Simulation summary

Within DFT-r2SCAN, LiEuMo2O8 [P2/c] is found to have a mean Bader charge on lithium atoms of 0.92 e, a mean Bader charge on europium atoms of 2.20 e, a mean Bader charge on molybdenum atoms of 2.82 e and a mean Bader charge on oxygen atoms of -1.09 e.
C₁₃H₉N₅O₂ [P-1, no. 2] was studied in r²SCAN+rVV10, where its mean Bader charge on carbon atoms equals 0.20 e, its mean Bader charge on hydrogen atoms equals 0.10 e, its mean Bader charge on oxygen atoms equals -0.49 e and its mean Bader charge on nitrogen atoms equals -0.51 e.
C₃H₅N₇O₇ [Pc, no. 7] was studied in r²SCAN+rVV10, where its mean Bader charge on carbon atoms equals 0.91 e, its mean Bader charge on hydrogen atoms equals 0.48 e, its mean Bader charge on oxygen atoms equals -0.55 e and its mean Bader charge on nitrogen atoms equals -0.19 e.
Ca₃Nb₄O₁₂F₂ [R-3m, no. 166] was studied in DFT-r2SCAN, where its mean Bader charge on calcium atoms equals 1.68 e, its mean Bader charge on niobium atoms equals 2.93 e, its mean Bader charge on oxygen atoms equals -1.26 e and its mean Bader charge on fluorine atoms equals -0.83 e.
NbNi9Sb2 [P4/mmm] was studied in DFT-r2SCAN, where its mean Bader charge on niobium atoms equals 1.28 e, its mean Bader charge on nickel atoms equals -0.19 e and its mean Bader charge on antimony atoms equals 0.24 e.
Within DFT-r2SCAN, Sr₂MgAu₄Ga₃ [P-4m2, no. 115] is found to have a mean Bader charge on strontium atoms of 1.44 e, a mean Bader charge on magnesium atoms of 1.51 e, a mean Bader charge on gold atoms of -1.29 e and a mean Bader charge on gallium atoms of 0.26 e.
Within DFT-r2SCAN, Ag3In [Pmmn] is found to have a mean Bader charge on silver atoms of -0.14 e and a mean Bader charge on indium atoms of 0.43 e.
BaGaF₅ [C2/c, no. 15] was studied in DFT-r2SCAN, where its mean Bader charge on barium atoms equals 1.76 e, its mean Bader charge on gallium atoms equals 2.21 e and its mean Bader charge on fluorine atoms equals -0.79 e.
Within r²SCAN+rVV10, BiGaAl₂S₆ [C2/c, no. 15] is found to have a mean Bader charge on bismuth atoms of 1.38 e, a mean Bader charge on gallium atoms of 1.30 e, a mean Bader charge on aluminum atoms of 2.34 e and a mean Bader charge on sulfur atoms of -1.23 e.
Within DFT-r2SCAN, Y5Zr [Cm] is found to have a mean Bader charge on yttrium atoms of 0.46 e and a mean Bader charge on zirconium atoms of -2.15 e.
K₂CuAl₃F₁₂ [R-3m, no. 166] was studied in DFT-r2SCAN, where its mean Bader charge on potassium atoms equals 0.93 e, its mean Bader charge on copper atoms equals 0.83 e, its mean Bader charge on aluminum atoms equals 2.64 e and its mean Bader charge on fluorine atoms equals -0.89 e.
Ca5Y3S8 [R-3m] was studied in DFT-r2SCAN, where its mean Bader charge on calcium atoms equals 1.45 e, its mean Bader charge on yttrium atoms equals 1.84 e and its mean Bader charge on sulfur atoms equals -1.60 e.
Within DFT-r2SCAN, NbP₂ [C2/m, no. 12] is found to have a mean Bader charge on niobium atoms of 1.45 e and a mean Bader charge on phosphorus atoms of -0.73 e.
Ca₂Pd₄AgSb₃ [P-4m2, no. 115] was studied in DFT-r2SCAN, where its mean Bader charge on calcium atoms equals 1.47 e, its mean Bader charge on palladium atoms equals -0.65 e, its mean Bader charge on silver atoms equals -0.10 e and its mean Bader charge on antimony atoms equals -0.08 e.
InTiPSe₅ [C2/m, no. 12] was studied in r²SCAN+rVV10, where its mean Bader charge on indium atoms equals 0.68 e, its mean Bader charge on titanium atoms equals 1.71 e, its mean Bader charge on phosphorus atoms equals 0.51 e and its mean Bader charge on selenium atoms equals -0.58 e.
Rh₂Pd₃Pt₃ [Pmmm, no. 47] was studied in DFT-r2SCAN, where its mean Bader charge on rhodium atoms equals 0.20 e, its mean Bader charge on palladium atoms equals 0.07 e and its mean Bader charge on platinum atoms equals -0.20 e.
Within DFT-r2SCAN, ScCo₆Si₄ [P-6m2, no. 187] is found to have a mean Bader charge on scandium atoms of 1.64 e, a mean Bader charge on cobalt atoms of -0.44 e and a mean Bader charge on silicon atoms of 0.25 e.
Within r²SCAN+rVV10, Rb₄AuHCl₂ [P2/m, no. 10] is found to have a mean Bader charge on rubidium atoms of 0.82 e, a mean Bader charge on gold atoms of -0.78 e, a mean Bader charge on hydrogen atoms of -0.78 e and a mean Bader charge on chlorine atoms of -0.85 e.
Within r²SCAN+rVV10, RbK₂InSb₂ [Ibam, no. 72] is found to have a mean Bader charge on rubidium atoms of 0.71 e, a mean Bader charge on potassium atoms of 0.77 e, a mean Bader charge on indium atoms of 0.38 e and a mean Bader charge on antimony atoms of -1.31 e.
Within DFT-r2SCAN, Er₅Co₄Si₁₄ [P2₁/c, no. 14] is found to have a mean Bader charge on erbium atoms of 1.55 e, a mean Bader charge on cobalt atoms of -0.67 e and a mean Bader charge on silicon atoms of -0.36 e.
Rb₂YBiS₄ [P2/m, no. 10] was studied in r²SCAN+rVV10, where its mean Bader charge on rubidium atoms equals 0.80 e, its mean Bader charge on yttrium atoms equals 2.04 e, its mean Bader charge on bismuth atoms equals 1.39 e and its mean Bader charge on sulfur atoms equals -1.26 e.
Ti₄GaCN₂ [P6₃/mmc, no. 194] was studied in DFT-r2SCAN, where its mean Bader charge on titanium atoms equals 1.64 e, its mean Bader charge on gallium atoms equals -1.01 e, its mean Bader charge on carbon atoms equals -1.90 e and its mean Bader charge on nitrogen atoms equals -1.83 e.
Ca₂MnGa₃ [Cmcm, no. 63] was studied in DFT-r2SCAN, where its mean Bader charge on calcium atoms equals 1.29 e, its mean Bader charge on manganese atoms equals 0.08 e and its mean Bader charge on gallium atoms equals -0.89 e.
Ti₃P₂S₈ [P-3m1, no. 164] was studied in r²SCAN+rVV10, where its mean Bader charge on titanium atoms equals 1.75 e, its mean Bader charge on phosphorus atoms equals 0.89 e and its mean Bader charge on sulfur atoms equals -0.88 e.